Computed values

r2SCAN meta-GGA run on BaLa2Co (11-20) (R-3m), slab thickness = 8.1 Å finished: work function = 2.53 eV